DFT results

Calculations on a sulfur–oxygen defect pair (S_{Si}–Oᵢ) in Si (charge +1, spin 1/2, about C1 symmetry, nucleus: Si with 4 Si at 2.35 to 2.36 Å, 3.64 Å from the atom with the most spin) with PBEsol on HSE06 geometries yield a net spin on the atom (in its Voronoi cell) of 0.027 electrons.